Simulation summary

| compound | functional | work of interfacial separation per unit area [J/m2] | adhesion energy W_ad (capped at twice the metal's surface energy) [J/m2] | equilibrium contact angle [°] | interlayer distance at the interface [Å] |
|---|---|---|---|---|---|
| Cd(0001) on top of NiGe(011) | r2SCAN+rVV10 | 1.38 | 0.92 | 0 | 2.02 |